DFT results

| Compound | Space group | Method | Remark | Result |
|---|---|---|---|---|
| CsAgCdO₂ | C2/m | MACE-MPA-0 (machine-learned potential) | - | polycrystalline shear modulus in the Voigt-Reuss-Hill approximation 5.91 GPa; Hill-averaged Young's modulus 16.40 GPa; isotropic Poisson ratio (VRH) 0.387; speed of sound (longitudinal, polycrystalline) 2.399 km s⁻¹; transverse elastic wave velocity in the polycrystal 1.030 km s⁻¹; θD^el 121.9 K |
| CdAl5 | P-1 | HSE06 | doubtful: it includes the strain energy of another functional's geometry | formation enthalpy 0.09 eV per atom |
| Al₂In₂NAsSb₂ | Fmm2 | MACE-MPA-0 (machine-learned potential) | doubtful: it relaxed to a cell whose proportions differ from the given one's by over 8% | lowest optical phonon frequency at Γ (imaginary shown as negative) 53.32 cm-1 |
| MoRh₂ | Immm | MACE-MPA-0 (machine-learned potential) | - | bulk modulus 259 GPa |